Simulation summary

Calculations on gaseous CrO3 (name: chromium trioxide) with ωB97M-V//ωB97X-D3(BJ) yield a Cr 3d character of the excess-electron orbital in the relaxed anion of 66 %, an O 2p character of the excess-electron orbital in the relaxed anion of 20 %, a Cr 4s character of the excess-electron orbital in the relaxed anion of 11 % and a root-mean-square (RMS) radius of the orbital occupied by the extra electron in the geometry-optimized anion of 1.2 angstrom. With ωB97M-V//ωB97X-D3(BJ), we obtain for gaseous CrO2Cl(NH2) (name: amidochlorodioxochromium) a Cr 3d character of the excess-electron orbital in the relaxed anion of 64 %, an O 2p character of the excess-electron orbital in the relaxed anion of 19 %, a Cl 3p character of the excess-electron orbital in the relaxed anion of 8 %, a contribution from outside the free atoms' occupied shells to the extra electron's orbital in the optimised anion of 5 % and a root-mean-square (RMS) radius of the orbital occupied by the extra electron in the geometry-optimized anion of 1.3 angstrom.